Simulation summary

## Y2Sc3InN6 [C2/m, No. 12]
GW (G0W0@PBEsol) results
calculated smallest valence-to-conduction band gap at the same k-point: 2.236 eV

## BaCaHf2O6 [Pm]
HSE06 results
calculated smallest valence-to-conduction band gap at the same k-point: 5.428 eV

## CaSO4 [F-43m, No. 216]
PBE results
calculated smallest valence-to-conduction band gap at the same k-point: 4.971 eV

## PbGePBr [Pmn2_1, No. 31], -1% biaxial strain in the (010) plane
HSE06@PBE results
calculated smallest valence-to-conduction band gap at the same k-point: 1.473 eV

## SnMgO2 [P4mm, No. 99]
HSE06@PBE results
calculated smallest valence-to-conduction band gap at the same k-point: 2.797 eV

## beta-Ge3N4 [P6_3/m, No. 176], +1.5% uniaxial strain along [1-100]
B3LYP results
calculated smallest valence-to-conduction band gap at the same k-point: 3.946 eV

## InGaZnO4 [R3m, No. 160], +1.5% biaxial strain in the (0001) plane, other dimensions held
r²SCAN results
calculated smallest valence-to-conduction band gap at the same k-point: 1.492 eV
measured: unstrained InGaZnO4 (R-3m): band gap 3.5 eV (single crystal)

## BiSb5Te9, freestanding sheet, +1% uniaxial strain along a shortest lattice vector
HSE06@PBE results
calculated smallest valence-to-conduction band gap at the same k-point: 1.254 eV

## Sr2TiSnO6 [I4/m, No. 87]
PBEsol results
calculated smallest valence-to-conduction band gap at the same k-point: 2.810 eV

## K3NaCr2O8 [P-3m1], -1% uniaxial strain along [0001]
HSE06 results
calculated smallest valence-to-conduction band gap at the same k-point: 4.254 eV

## Na3SbS3 [R3c]
PBE+D3(BJ) results
calculated smallest valence-to-conduction band gap at the same k-point: 2.647 eV

## Cs2PbGeBr6 [Fm-3m, No. 225]
HSE06 results
calculated smallest valence-to-conduction band gap at the same k-point: 1.450 eV